Calculated properties

Ca2Rb2Cl5Br (Cmmm) was studied in SCAN (remark: doubtful: it includes the strain energy of another functional's geometry), where its ΔEf equals -2.52 eV/atom. The point defect O_i⁰ in orthorhombic perovskite TiBaO3 (30-atom simulation cell, +2.4% equibiaxial strain parallel to (001)) was studied in RPBE, where its calculated max. energy gap near EF equals 2.030 eV and its calculated energy separation between the highest filled and lowest empty states equals 2.030 eV. As measured, undoped TiBaO3 (P4mm) has a band gap of 3.25 eV. a Zr3CN2(10-10) slab (P-3m1) (d_slab = 8.5 Å) was studied in PET-OMat-S (machine-learned potential), where its surface energy σ equals 2.52 J m⁻². Pt4SeS7 (P3m1) was studied in PET-OMat-S+D3(BJ) (machine-learned potential), where its elastic constant C44 equals 41.79 GPa and its Voigt-Reuss-Hill Poisson ratio ν_VRH equals 0.205. Within r2SCAN, a Zr(111) slab (Fm-3m) (d_slab = 10.3 Å) is found to have a surface energy σ of 1.64 J m⁻². In experiments on Zr (α (hcp), P63/mmc), the mean surface energy is 1.9 J/m². Within LDA, Sn3ZrS8 (P2/m) (remark: doubtful: it includes the strain energy of another functional's geometry) is found to have a ΔEf of -0.77 eV/atom. Within PBE, an InSc5N6(100) slab (C2/m) (d_slab = 13.7 Å) is found to have a conduction band minimum below the vacuum level of 3.54 eV. an orthorhombic PtSi(100) slab (Pnma) (d_slab = 11.2 Å) was studied in optB88-vdW, where its work function equals 5.17 eV. Experimentally, PtSi (Pnma) has a work function of 5.4 eV (approximate mid-value of reported values). Within PBE, As substituting for N (next to 3 Hf and 3 Zr) in Hf2Zr3N5 (C2/m) (1 in 15) is found to have a lattice parameter a of 5.682 angstrom, a b-axis length of 3.282 angstrom, a unit-cell edge length c of 13.56 angstrom, an average nearest-neighbor distance at the 6-coordinate dopant site of 2.549 angstrom and a volume change per atom of 4.506 %. Bi2Sn6AuPd (P2) was studied in PBEsol, where its minimum nearest-neighbour distance equals 2.760 angstrom. WSSe (Pm) was studied in PBE+D3(BJ), where its ΔEf equals -0.76 eV/atom. Within PBE, ScIn2AlO6 (R3) is found to have a calculated max. energy gap near EF of 2.440 eV and a calculated energy separation between the highest filled and lowest empty states of 2.440 eV. Within PW91, the (100) surface of Pb4S2SeTe (C2/m) (7.0 Å film) is found to have an ionization potential of 5.14 eV. Within r²SCAN+D3(BJ), a neutral Nb vacancy in NbWSe4 (P-6m2) (24-atom cell) is found to have a density of electronic states g(E) within roughly 0.4 eV on either side of the Fermi level of 0.260 states/eV per atom. a 15R-ZnS(11-20) slab (R3m) (d_slab = 3.8 Å) was studied in PBE, where its ionization potential equals 6.17 eV. Measurements on ZnS (phase not stated) find an ionisation energy of 7.5 eV. a SnGeN2(010) slab (Ima2) (d_slab = 7.7 Å) was studied in PBEsol, where its conduction band minimum below the vacuum level equals 3.50 eV. Within PBE+D3(BJ), Hf4Zr3TiS16 (P-3m1) is found to have a volume per atom of 21.3 Å3/atom. Sb substituting for V in rutile VO2 (P42/mnm) (1 in 8) was studied in PBEsol, where its lattice parameter a equals 4.553 angstrom, its unit-cell edge length c equals 2.878 angstrom, its average nearest-neighbor distance at the 6-coordinate dopant site equals 1.989 angstrom and its volume change per atom equals 3.446 %. The (100) surface of MnVP2 (Pmn21) (9.2 Å film) was studied in PBE (remark: doubtful), where its calculated Eg equals 0.00 eV. Within PBEsol, the point defect V_Ge⁰ (site 5 of 5) in Sn2Si3Ge5 (Cm) (30-atom supercell) is found to have a mean radial shift ⟨Δr⟩ of the defect's first neighbours (negative if inward) of -0.520 angstrom and a largest atomic shift in the host crystal of 2.168 angstrom. Within rev-vdW-DF2, the point defect Bi_Mo (site 1 of 4) in Mo2SeTe3 (Pmm2) (with 25% bismuth) is found to have a lattice parameter a of 3.527 angstrom, a b-axis length of 14.02 angstrom, a unit-cell edge length c of 6.458 angstrom, an average nearest-neighbor distance at the 6-coordinate dopant site of 3.004 angstrom and a volume change per atom of 9.985 %. The (001) surface of Ni3Al4 (C2/m) (9.1 Å film) was studied in PBEsol, where its density of electronic states g(E) within roughly 0.2 eV on either side of the Fermi level equals 0.535 states/eV per atom. a cubic KBH4(110) slab (F-43m) (d_slab = 4.7 Å) was studied in LDA, where its ionization potential equals 6.76 eV. AlGaIn2O6 (P-6m2) was studied in LDA, where its calculated max. energy gap near EF equals 1.502 eV and its calculated energy separation between the highest filled and lowest empty states equals 1.502 eV.